DFT results

Q: What does PET-OMAD-S (machine-learned potential) give for SrIn2CdCl6 (R3) (on the lattice of CaIn2CdCl6)?
A: The Voigt–Reuss–Hill shear modulus is 4.11 GPa, the polycrystalline Young's modulus (Hill) is 11.78 GPa, the second-order elastic constant C11 is 51.04 GPa, the second-order elastic constant C12 is 45.16 GPa, the second-order elastic constant C13 is 28.40 GPa and the second-order elastic constant C33 is 23.48 GPa.

Q: What does r²SCAN give for orthorhombic lithium nitridoferrate(II) (Immm) (remark: doubtful: this method may have relaxed the cell to another structure than the given one)?
A: The Voigt–Reuss–Hill shear modulus is 28.88 GPa and the polycrystalline Young's modulus (Hill) is 72.84 GPa.

Q: What does PET-OMAD-S+D3(BJ) (machine-learned potential) give for trigonal ZnHfN₂ (P3m1)?
A: The Voigt–Reuss–Hill shear modulus is 80.65 GPa, the polycrystalline Young's modulus (Hill) is 214.1 GPa, the second-order elastic constant C11 is 383.4 GPa, the second-order elastic constant C12 is 142.5 GPa, the second-order elastic constant C13 is 107.3 GPa and the second-order elastic constant C33 is 383.2 GPa.

Q: What does PET-OMat-S (machine-learned potential) give for tetragonal Ga₉SnBi₂ (P4/mmm) (remark: doubtful: it relaxed to a cell whose proportions differ from the given one's by over 8%)?
A: The Voigt–Reuss–Hill shear modulus is 3.41 GPa, the polycrystalline Young's modulus (Hill) is 9.96 GPa, the second-order elastic constant C11 is 42.24 GPa, the second-order elastic constant C12 is 40.13 GPa, the second-order elastic constant C13 is 42.96 GPa and the second-order elastic constant C33 is 50.22 GPa.

Q: What does PET-MAD-S 1.6 (machine-learned potential) give for monoclinic Cu₄Ag₂Al₉ (C2/m)?
A: The Voigt–Reuss–Hill shear modulus is 38.36 GPa, the polycrystalline Young's modulus (Hill) is 101.8 GPa, the ΔE relative to the C2 configuration is 2.510 meV/atom, the Poisson's ratio from the Hill-averaged bulk and shear moduli is 0.327, the longitudinal wave velocity of the polycrystalline aggregate is 5.278 km/s and the polycrystalline shear wave velocity is 2.677 km/s.

Task: estimate the MACE-MPA-0 (machine-learned potential) result for cubic BaPdZn₃ (Pm3̄m).
Answer: Voigt–Reuss–Hill shear modulus 22.42 GPa, polycrystalline Young's modulus (Hill) 58.39 GPa, second-order elastic constant C11 123.6 GPa, second-order elastic constant C12 12.02 GPa, second-order elastic constant C44 10.86 GPa and Poisson's ratio from the Hill-averaged bulk and shear moduli 0.302

Q: What does PET-OMat-S (machine-learned potential) give for tetragonal Li₂MnGeSe₄ (I4̄2m)?
A: The Voigt–Reuss–Hill shear modulus is 15.25 GPa, the polycrystalline Young's modulus (Hill) is 40.01 GPa, the second-order elastic constant C11 is 52.12 GPa, the second-order elastic constant C12 is 33.79 GPa, the second-order elastic constant C13 is 25.89 GPa and the second-order elastic constant C33 is 46.35 GPa.

Q: What does PET-MAD-S 1.6 (machine-learned potential) give for CuGa2AsS2 (I-4m2)?
A: The Voigt–Reuss–Hill shear modulus is 35.73 GPa, the polycrystalline Young's modulus (Hill) is 91.89 GPa, the second-order elastic constant C11 is 130.8 GPa, the second-order elastic constant C12 is 29.03 GPa, the second-order elastic constant C13 is 56.01 GPa and the second-order elastic constant C33 is 99.78 GPa.